The (0001) facet of Co₂Si₃ (P3̄m1) (13.9 Å thin film) was studied in r²SCAN, where its surface energy equals 1.58 J/m².
Within SevenNet-0 (machine-learned potential), the (112̄0) facet of PtPdNi₂ (R3̄m) (8.0 Å thin film) is found to have a surface energy of 1.86 J/m².
The (100) facet of Hf₂CrSi₂ (P4/mbm) (6.4 Å thin film) was studied in PBEsol, where its surface energy equals 2.67 J/m².
The (0001) facet of Cu₃In₂ (P3̄m1) (16.1 Å thin film) was studied in HSE06 (remark: doubtful: it includes the strain energy of another functional's geometry), where its surface energy equals 1.08 J/m².
The (110) facet of Nb₃Au (P4/mmm) (11.9 Å thin film) was studied in HISS (remark: doubtful: it includes the strain energy of another functional's geometry), where its surface energy equals 2.16 J/m².
The (010) facet of Ti₂V₃Si₄ (P2₁/c) (12.8 Å thin film) was studied in HSE06 (remark: doubtful: it includes the strain energy of another functional's geometry), where its surface energy equals 2.71 J/m².
The (100) facet of CaAlSiN₃ (calcium aluminum silicon nitride) (P2₁) (9.8 Å thin film) was studied in LDA (remark: doubtful: it includes the strain energy of another functional's geometry), where its surface energy equals 1.73 J/m².
Within PBEsol, the (010) facet of Ca₂Mn₂P₂N (C2/m) (9.2 Å thin film) is found to have a surface energy of 1.72 J/m².
Within SevenNet-l3i5 (machine-learned potential), the (10-10) surface of BaCrS3 (P63/mmc) (5.7 Å film) is found to have a surface energy of 0.20 J/m².
The (001) facet of wilkmanite (trinickel tetraselenide) (C2/m) (5.3 Å thin film) was studied in PET-OMAD-S (machine-learned potential), where its surface energy equals 0.82 J/m².
The (112̄0) facet of Zr₂TiN (P6₃/mmc) (4.8 Å thin film) was studied in r2SCAN+D3(BJ)-ATM+SOC (remark: doubtful: it includes the strain energy of another functional's geometry), where its surface energy equals 2.22 J/m².
Within PET-OMat-S (machine-learned potential), the (100) facet of Ag₈Sb (I4/mmm) (17.4 Å thin film) is found to have a surface energy of 0.79 J/m².